Simulation summary

r2SCAN gives hexagonal WSi2 (P6222) a one-dimensional r.m.s. amplitude of vibration of tungsten atoms at 0 K of 0.025 Å and a one-dimensional r.m.s. amplitude of vibration of silicon atoms at 0 K of 0.044 Å.